DFT results

At the GGA-PBEsol level, a neutral Sr vacancy (V_Sr) in hexagonal Ga2 Sr1 Zn3 [P6/mmm] (periodic cell with 36 atoms) shows a mean density of states in a window of roughly ±0.4 eV centred on E_F of 0.340 states/eV per atom. At the r²SCAN level, a neutral La vacancy in La2RuZn3 [R-3m] (24-atom cell) shows a mean density of states in a window of roughly ±0.4 eV centred on E_F of 0.610 states/eV per atom. At the GGA-PBEsol level, ScTi5Co6 [Immm] shows a mean density of states in a window of roughly ±0.4 eV centred on E_F of 1.034 states/eV per atom, a degree of spin polarisation around E_F of 10.28 % and a largest local magnetic moment (spin contribution) of 0.690 μB. According to r2SCAN+rVV10, a substitutional Ni impurity at the Au site (Ni_Au) in tetragonal Au2 Cu1 [I4/mmm] (substitution level 1/18) (remark: doubtful: the cells may differ in a second way, such as a distortion that only some of them made, so their differences needn't come from the stated change) has a mean density of states in a window of roughly ±0.4 eV centred on E_F of 0.284 states/eV per atom.